Calculated properties

α-aluminum(III) oxide (R-3c), (Y<sub>Al</sub>–Y<sub>Al</sub>) defect complex, charge +2, spin 1, about C1 symmetry, nucleus: O with 3 Al at 1.85 to 1.90 Å and 1 Y at 2.15 Å, 2.28 Å from the atom with the most spin by DD-PBE0 on HSE06 geometries -> ¹⁷O isotropic hyperfine coupling constant -17.1 MHz, ¹⁷O anisotropic HFCC A<sub>aniso</sub> (A∥ = A<sub>iso</sub> + 2A_aniso) -12.3 MHz, ¹⁷O quadrupole coupling constant -2.02 MHz, ∫(ρ↑ − ρ↓) dV over the atom's Voronoi cell 0.138 electrons
elementary step Si<sub>3</sub>H<sub>8</sub>* → SiH<sub>3</sub>SiH<sub>2</sub>* + SiH<sub>3</sub>* on the Si-terminated tetragonal WSi<sub>2</sub>(112) slab bearing 8.0 Cl per nm², cell cross-section 1.24 nm^2 by RPBE//rev-vdW-DF2 (remark: the surface itself rearranges; the layer rearranges into a lower form than its reference; the layer has a lower arrangement that the search missed; counts from the reactant's rearranged layer; the top may be too high, as its layer is in a higher form than the reactant's; may include a further rebuilding of the surface; the reactant is unbound in this method, so this means little) -> activation energy from the adsorbed reactant 3.44 eV
clean Cu<sub>2</sub>O(111), reaction Cu* + H(Me2amd)(g) → Cu vacancy holding 1 H + Cu(Me2amd)(g) (Me2amd = N,N'-dimethylacetamidinate) at a top Cu atom (originally bonded to 1 O), 1.24 nm^2 surface supercell by r2SCAN+rVV10 (remark: this method missed its lab check on which materials etch; its electronic state is in doubt) -> overall reaction energy, normalised to the number of atoms removed 2.58 eV
hafnon (hafnium(IV) silicate), (La<sub>Hf</sub>–P<sub>Si</sub>) defect complex, charge -1, spin 1/2, about C1 symmetry, nucleus: Si with 4 O at 1.62 to 1.63 Å, 3.29 Å from the atom with the most spin by PBEsol on HSE06 geometries (remark: this charge is never the stable one; the isotropic part lacks core polarization) -> Si-29 contact hyperfine constant 1.21 MHz, anisotropic part b of the silicon-29 hyperfine interaction (where A∥ = a + 2b) -0.78 MHz
H2 adsorbed on Ni-terminated δ-Ni2Si(100) (axes b < a < c) precovered with 5.7 SiCl per nm², 1.05 nm² cell by rev-vdW-DF2 (remark: this method missed its lab check on clean surfaces) -> ΔE<sub>ads</sub> (negative for stable adsorption) -0.34 eV, change in E<sub>ads</sub> with respect to the pristine surface (positive = less strongly bound) 0.24 eV
initially bare tetragonal SrTiO3(001), SrO-ended, after adsorbing 7.4 HBr per nm², reaction HBr(g) → HBr(surface, split or whole), 1.21 nm² cell by RPBE//r2SCAN+rVV10 (remark: not checked against measurements; a rebuilt layer, which a real surface needn't reach) -> mean differential reaction energy over the range from zero to this coverage -1.58 eV, average ΔE of reaction over the coverage range from 5.0 per nm² to the present coverage -1.21 eV
wurtzite ZnO (P63mc), Tc on Zn's site, charge +1, spin 2, about Cs symmetry, nucleus: O with 3 Zn at 1.99 to 2.01 Å and 1 Tc at 2.10 Å, 2.1 Å from the atom with the most spin by DD-PBE0 on HSE06 geometries -> ¹⁷O isotropic hyperfine coupling constant 0.33 MHz, ¹⁷O anisotropic HFCC A<sub>aniso</sub> (A∥ = A<sub>iso</sub> + 2A_aniso) 1.45 MHz, ¹⁷O quadrupole coupling constant -0.60 MHz, ∫(ρ↑ − ρ↓) dV over the atom's Voronoi cell 0.049 electrons
4H-carborundum, (Be<sub>Si</sub>–Mg<sub>Si</sub>) defect complex, hh configuration (hexagonal Si site + hexagonal Si site), total magnetic moment 2 μB for q = 0 and 1 μB for q = -1, metastable configuration for q = -1 by HISS (remark: the spin is unsure; this method missed its lab check) -> (0/1-) thermodynamic transition level above the valence band edge 0.93 eV, (0/1-) thermodynamic transition level below the conduction band edge 2.75 eV
hydroxylated m-HfO<sub>2</sub>(001) at a bridging OH coverage of 7.6 nm⁻², surface Hf atom (bonded to 6 O, and to N of the adsorbate; 1.1 Å below the adsorbate-free surface's top heavy atom) beside intact adsorbed pyridine, adsorbate coverage of 0.95 per nm² by r2SCAN+rVV10 -> shortest Hf-O bond distance 2.00 Å, Hf-O bond length (max) 2.25 Å, Hf–N(ads) bond length 2.42 Å
zinc-blende indium monophosphide (F-43m), (O<sub>P</sub>–P<sub>In</sub>) defect complex, charge +1, C3v symmetry, local vibrational mode: the highest of 7 found about its light atoms, 2-fold degenerate by DFT-r2SCAN (remark: further local modes may be missing) -> ν<sub>harm</sub> 433 cm⁻¹, harmonic wavenumber for a supercell of 64 lattice sites with single-k-point sampling 433 cm⁻¹, harmonic wavenumber after ¹⁶O → ¹⁸O isotopic substitution of the defect's oxygen 410 cm⁻¹
mono-Cl-terminated Si(100)-(2×1) (one Cl bonded to each dimer atom), etch step (*Si)SiCl3 + Br(g) → *Si• + SiBrCl3(g) (Br• breaking the last Si-Si back bond; once the site has reacted with 2 Cl2), 1.18 nm^2 surface supercell by HSE06-D3(BJ)//r2SCAN+rVV10 with a ωB97M-V cluster correction (remark: not checked against measurements; includes the strain of a crowded layer; without the halogen atom's spin-orbit coupling) -> E<sub>ads</sub> before reaction (negative = bound) -0.22 eV
surface reaction SiI<sub>3</sub>CH<sub>3</sub>(a) → SiI<sub>2</sub>CH<sub>3</sub>(a) + I(a) on the Si termination of HfSi(210) (unit cell axes b < c < a) by RPBE//rev-vdW-DF2 (remark: not checked against measurements; an adsorbate has partly split) -> energy change of the surface reaction, each species adsorbed on its own -1.07 eV
the reaction HCOOH* → HCO* + OH* on Ru(0001) precovered with 1.3 (Cp) per nm², 1.59 nm² cell by optB88-vdW//rev-vdW-DF2 (remark: not checked against measurements; an adsorbed state may be short-lived) -> energy change of the surface reaction, each species adsorbed on its own -0.53 eV
gaseous W(NtBu)2(NMe2)2, name: bis(tert-butylimido)bis(dimethylamido)tungsten (BTBMW) by binary-encounter-Bethe (BEB) theory on G0W0 levels//ωB97X-D3(BJ) (remark: not checked against measurements) -> k<sub>ion</sub> (Maxwellian electrons, k<sub>BT</sub> = 2 eV) 2e-15 m³/s, k<sub>ion</sub> (Maxwellian electrons, k<sub>BT</sub> = 3 eV) 1.3e-14 m³/s, k<sub>ion</sub> (Maxwellian electrons, k<sub>BT</sub> = 5 eV) 7.7e-14 m³/s, k<sub>ion</sub> (Maxwellian electrons, k<sub>BT</sub> = 10 eV) 3.8e-13 m³/s
ZnInGaO4 (R3m), Na on Ga's site by DD-RSH-CAM -> full width at half maximum of the emission band at 300 K for electron capture at charge 0 0.65 eV
I-doped ZnSe (F-43m, 6.25% of Se sites substituted, 1.4×10²¹ cm⁻³), periodic neutral impurities, r2SCAN lattice of the undoped host, spin-orbit coupling neglected by TASK on r2SCAN geometries (remark: the same calculation in HSE06 missed its lab check; the sampled k-points may miss some valleys) -> E<sub>F</sub> relative to the VB edge 3.984 eV, doping-induced increase in optical bandgap 1.309 eV, optical (conductivity) effective mass of electrons 0.422 mₑ, unscreened Drude plasma energy 2.12 eV